DFT-PBE run on nickel finished: density = 8.971 g/cm^3, mean nearest-neighbour distance = 2.486 Å, a-axis length = 3.516 Å, average distance from the Ni site to its 12 nearest neighbors = 2.486 Å [measured: density = 8.9 g/cm³ (fibre), a = 3.524 Å (fcc)]
rigid-ion Morse (force field) run on ordered Sn0.75Si0.25O2 in R-3, No. 148, +2.4% biaxial strain in the (0001) plane, other dimensions held finished: total energy per atom referenced to zero strain = 21.76 meV per atom, average in-plane normal stress (+ tensile, − compressive) = 13.26 GPa
DFT-PBEsol run on ordered InP0.75As0.25 in R3m, No. 160, +1% biaxial strain in the (0001) plane finished: computed band-gap energy = 0.17 eV
DFT-PBEsol run on HfZr2TaMo2 in Imm2, No. 44, +3% biaxial strain in the (001) plane finished: computed band-gap energy = 0.00 eV